Simulation summary

amorphous ZnSnO3, reaction Zn-O + NH3 → Zn-NH2 + H-O of one molecule with one Zn-O bond, at one 1.91 Å bond picked as typical, with the attacked Zn bonded to 4 O, and the leaving O to 2 Zn and 1 Sn at angles of 103° and 117° to the bond, at the transition state; r²SCAN+rVV10 (remark: a learned potential made the glass; other bonds change too); attacked-Zn Bader charge: 1.27 e; partial charge (Bader) on the leaving O: -1.27 e; AIM charge on the nitrogen atom from the reactant molecule: -1.40 e; Bader charge on the transferred H atom: 0.57 e